{"compound": "Cd₃HgZn₂Se₆ (cadmium mercury zinc selenide)", "space_group": "Cm", "method": "revPBE0", "computed widest gap near the Fermi level [eV]": 2.221, "computed gap between filled and empty levels [eV]": 2.221}
{"compound": "fergusonite lutetium niobate", "system": "O-site P (4-fold site), 3.12% P", "method": "r²SCAN+D3(BJ)-ATM", "remark": "doubtful", "computed widest gap near the Fermi level [eV]": 1.179}